DFT results

orthorhombic antipolar ZrO2 (space group No. 61, Pbca) containing germanium on 6.25% of its cation sites, lattice-matched to the polar phase's (001) plane under +3% biaxial strain, own minimum-energy orientation, cation disorder from a single Zr30Ge2O64 SQS
functional: HSE06 on r2SCAN+rVV10 geometries
remark: not checked against measurements
energy difference with respect to the film in the monoclinic phase: 159.4 meV per formula unit

tetragonal (P42/nmc) Hf0.5Zr0.5O2 with Si on 6.25% of the cation sites, clamped to the polar phase's (111) plane at +1% biaxial strain, in its own lowest orientation, one quasi-random Hf15Zr15Si2O64 cell
functional: r2SCAN+rVV10
remark: this method missed its lab check; the monoclinic phase is strongly distorted; the tetragonal cell is distorted, and is tetragonal only on average
energy difference with respect to the film in the monoclinic phase: -67.2 meV per formula unit